Simulation summary

crystal; symmetry; system; method; isomer shift (IS) at the Sb site relative to InSb [mm/s]; signed quadrupole coupling constant (QCC) of Sb [mm/s]; zz component of the Sb electric-field-gradient tensor in its principal axis system [×10²¹ V/m²]; (Vxx − Vyy)/Vzz at the Sb site
Sr3Al3Ge2SbO14; P321; Mössbauer hyperfine parameters of 121Sb; DFT-r2SCAN; 8.58; 1.99; -4.54; 0.00
Sr2Au2BiSb; P-6m2; Mössbauer hyperfine parameters of 121Sb; r2SCAN+rVV10; 1.18; 11.29; -25.8; 0.00
NdPtSb; P6_3mc; Mössbauer hyperfine parameters of 121Sb; DFT-r2SCAN; 2.02; 2.49; -5.68; 0.00
ZrSb(PO4)3; R3c; Mössbauer hyperfine parameters of 121Sb; DFT-r2SCAN; 10.23; 0.19; -0.44; 0.00
Cs2CaHgSb2; Ibam; Mössbauer hyperfine parameters of 121Sb; r2SCAN+rVV10; 0.55; 10.67; -24.3; 0.37
La2Ni4Ge3Sb; P4mm; Mössbauer hyperfine parameters of 121Sb; DFT-r2SCAN; 1.76; -7.99; 18.2; 0.00
MgTiPt2Sb2; I-42d; Mössbauer hyperfine parameters of 121Sb; DFT-r2SCAN; 2.06; 1.72; -3.92; 0.63
La2Rh2Sb; P4/mbm; 121Sb Mössbauer spectrum; DFT-r2SCAN; 1.00; 6.84; -15.6; 0.00